Hg2Au4S3 (Ibam) / r2SCAN+rVV10 / ΔHf -0.1 eV/atom
Pb2LuNbO6 (R3) / HSE06 / ΔHf -2.3 eV/atom